DFT results

crystal & space group & case & functional & CBM effective mass [m₀] \\
\hline
Li2GeTeO6 & R3 & - & LAK & 0.52 \\
LiC & Immm & -2% biaxial strain in the (001) plane & PBE & 0.59 \\
rhombohedral Ga5P3As2 & No. 160 & - & PBE & 0.06 \\
orthorhombic NbTlPb2O6 & No. 38 & - & r2SCAN & 0.50 \\